zinc vanadium oxide Zn4V2O9 in P2_1
functional: r2SCAN meta-GGA
energy of the self-trapped electron level below the conduction band edge: 1.59 eV
self-trapping energy of the electron polaron: 0.64 eV

Li2O in Pnma
functional: r2SCAN meta-GGA
energy of the self-trapped electron level below the conduction band edge: 3.01 eV
self-trapping energy of the electron polaron: 0.82 eV

ZrPaSrNaO6 in P-1
functional: r2SCAN meta-GGA
energy of the self-trapped electron level below the conduction band edge: 1.90 eV
self-trapping energy of the electron polaron: 0.94 eV
E_ST (electron localised on a metal or metalloid): 0.94 eV

molybdenum oxide MoO3 in P6_3/m
functional: r2SCAN meta-GGA
energy of the self-trapped electron level below the conduction band edge: 1.38 eV
self-trapping energy of the electron polaron: 0.51 eV